First-principles data

Crystal	Symmetry	Case	Functional	Result
Hf₂ZrRuN₄	Pmmm, orthorhombic	-	PET-OMat-S (machine-learned potential)	lowest zone-centre optic mode frequency (negative when imaginary) -125.7 1/cm
AgAlSSe	R3m, rhombohedral	-	DFT (LDA)	formation energy -0.57 eV/atom
Al₄P₃As	P4̄m2, tetragonal	-	GW (G0W0 from PBEsol)	calculated Eg 2.08 eV
Ga₅AlAs₆	Cm, monoclinic	-	DFT (r2SCAN)	shortest bond length from Ga to its first coordination sphere 2.448 Å; maximum first-shell Ga–neighbour separation r_max 2.465 Å
NiMn₂SnO₆	R3, rhombohedral	(0001) plane strained biaxially by +1.5%	DFT (PBE)	V/N 11.0 Å3/atom
Ca₂TiVO₆	P4/mmm, tetragonal	-	DFT (PBEsol)	unit cell dimension a 3.796 Å; unit cell dimension c 7.614 Å; crystal density 4.161 g cm⁻³; average nearest-neighbor distance 2.048 Å; shortest bond length from Ti to its first coordination sphere 1.898 Å; maximum first-shell Ti–neighbour separation r_max 1.932 Å
Pt₆GaAs	P4/mmm, tetragonal	-	DFT (LDA)	calculated Eg 0.00 eV
SrAgCrF₇	C2, monoclinic	-	DFT (r2SCAN)	net magnetic moment μ 0.30 μB/atom